## Li$_3$ScTi$_4$Co$_2$Ni$_3$Ge$_5$ (C2)
r2SCAN's bands fitted to HSE06's (with spin-orbit coupling) results
band gap (+) or band overlap (−) of the band structure used, in HSE06 with SOC: 1.14 eV